First-principles data

SiH4 adsorbed on methylated a-SiO2 (SiOCH model) with 2.8 Si-CH3 and 1.4 OH per nm² (surface cell area 1.45 nm²) was studied in transition-state theory on r²SCAN+rVV10 (remark: not checked against measurements; one patch of a glass that a learned potential made; the slab may have a lower form), where its Arrhenius parameter Ea of molecular desorption at 250 °C equals 0.17 eV, its log10 of the pre-exponential factor for molecular desorption in s⁻¹ at 250 °C equals 13.8, its log10 k_des (k_des in s⁻¹) for desorption of the intact molecule at 150 °C equals 11.8, its log10 k_des (k_des in s⁻¹) for desorption of the intact molecule at 250 °C equals 12.2, its log10 k_des (k_des in s⁻¹) for desorption of the intact molecule at 350 °C equals 12.5 and its log10 k_des (k_des in s⁻¹) for desorption of the intact molecule at 450 °C equals 12.6.
Within transition-state theory on r²SCAN+rVV10, butanethiol adsorbed on amorphous Si3N4 with 4.3×10¹⁴ cm⁻² NH2 and 4.3×10¹⁴ cm⁻² NH (surface cell area 1.16 nm²) (remark: not checked against measurements; one patch of a glass that a learned potential made; the slab has a lower form) is found to have an Arrhenius parameter Ea of molecular desorption at 250 °C of 0.67 eV, a log10 of the pre-exponential factor for molecular desorption in s⁻¹ at 250 °C of 17.4, a log10 k_des (k_des in s⁻¹) for desorption of the intact molecule at 150 °C of 9.4, a log10 k_des (k_des in s⁻¹) for desorption of the intact molecule at 250 °C of 10.9, a log10 k_des (k_des in s⁻¹) for desorption of the intact molecule at 350 °C of 11.9 and a log10 k_des (k_des in s⁻¹) for desorption of the intact molecule at 450 °C of 12.7.
Within transition-state theory on r²SCAN+rVV10, benzoic acid adsorbed on bare W(110) surface (surface cell area 1.13 nm²) is found to have an Arrhenius parameter Ea of molecular desorption at 250 °C of 4.47 eV, a log10 of the pre-exponential factor for molecular desorption in s⁻¹ at 250 °C of 20.3, a log10 k_des (k_des in s⁻¹) for desorption of the intact molecule at 150 °C of -33.0, a log10 k_des (k_des in s⁻¹) for desorption of the intact molecule at 250 °C of -22.8, a log10 k_des (k_des in s⁻¹) for desorption of the intact molecule at 350 °C of -15.9 and a log10 k_des (k_des in s⁻¹) for desorption of the intact molecule at 450 °C of -11.0.